Simulation summary

[r2SCAN on r2SCAN+rVV10 geometries] bare (010)-oriented β-Ga2O3 surface, surface Ga atom (bonded to 3 O, and to S of the adsorbate; level with the adsorbate-free surface's top heavy atom; one of 2 alike) beside reacted H2S (split into SH (on Ga) and H (on O)), adsorbate coverage of 0.73 per nm² (remark: the surface is metastable, as it has a lower form; other products may be lower): net Bader charge of the gallium atom in the ground state = 1.77 e, Bader charge of Ga with the core hole (hole charge included) = 2.10 e
[r²SCAN] layered hexagonal phase of AlN containing zinc at 8.33% and titanium at 8.33% of the cation sites, constrained to stay flat, on a wurtzite-phase (0001) template at +1% epitaxial strain, single quasirandom Al40Zn4Ti4N48 supercell (remark: not checked against measurements): lattice parameter a = 3.173 Å, lattice constant c = 4.421 Å
[HSE06 on r2SCAN geometries] amorphous indium gallium zinc oxide with an atomic ratio of In:Ga:Zn = 2:3:1, O atom (bonded to 1 In and 2 Ga at 1.84 to 2.43 Å), sample 6, generated by quenching, no defect introduced (remark: such values missed their lab check; a learned potential made the glass): ¹⁷O quadrupole coupling constant (C_Q) = 6.24 MHz
[r²SCAN] low-density amorphous InGaZnO4 (5.24 g/cm³), O atom (neighbours Ga at 1.79 Å (which has 4 O), Ga at 1.92 Å (5 O), In at 2.23 Å (4 O); 3.41 Å from the defect) at an O vacancy with one H 3.9 Å away (charge 0; as H on metal; the missing O was bonded to 1 In, 2 Ga and 1 Zn; the metals nearest to the vacant site are In at 2.0 Å, Zn at 2.3 Å, Zn at 2.4 Å, In at 2.6 Å and Zn at 3.5 Å) (remark: not checked against measurements; a learned potential made the glass; it may ionize in a larger cell; this form is never the stable one in HSE06): ¹⁷O a_iso = -41.0 MHz, ¹⁷O hyperfine tensor eigenvalue closest to zero = -34.3 MHz, ¹⁷O hyperfine tensor eigenvalue of second-largest magnitude = -34.6 MHz, ¹⁷O hyperfine coupling Azz (largest-magnitude principal value) = -54.1 MHz